formula; symmetry; system; theory; remark; result
trigonal AlCo2Si2; No. 164; -; r²SCAN; -; volume 12 Å^3/atom
SnGeSi4N8; Pm; -; PET-MAD-S 1.6+D3(BJ) (machine-learned potential); -; lowest ω_opt(Γ) (< 0 if imaginary) 91.94 cm-1
triclinic C10H14FeN4O12; No. 2; at a pressure of 2 GPa; HSE06; -; computed band gap E_g 1.7 eV
Mn3P4; Immm; -; r²SCAN; -; "mean density of states in a window of roughly ±0.2 eV centred on E_F 0.494 states/eV per atom; spin polarization around the Fermi energy -3.32 %; largest local spin magnetic moment μ_spin 3.934 μ_B"
tetragonal SiTe2; No. 140; at a pressure of 4.5 GPa; PBEsol; -; volume 23 Å^3/atom
C14H4Br10; P-1; at 1 GPa; r2SCAN+D3(BJ); -; hole effective mass (harmonic mean over directions) 1.927 m0
trigonal Zn5Cd3S6Te2; No. 156; -; r²SCAN; -; Debye temperature Θ_D from the average sound velocity 256.0 K
trigonal C6H16ClN; No. 159; at a pressure of 1.5 GPa; r2SCAN+D3(BJ); without LO-TO splitting; highest-frequency Γ mode without LO–TO splitting 3154 cm-1
C15H7Cl2N4O2; P21/c; at 0.5 GPa; rVV10; -; lowest ω_opt(Γ) (< 0 if imaginary) 27.01 cm-1
tetragonal MoBi2O6; No. 121; -; GW (G0W0 from HSE06); -; computed direct gap E_g,dir 4.190 eV
Si7Ge2Sn5; R3m; at 2 GPa; PBEsol; -; volume 25 Å^3/atom
orthorhombic GaAlS2Se; No. 36; biaxially strained by +0.8% in the (010) plane; r2SCAN+D3(BJ); -; computed direct gap E_g,dir 2.724 eV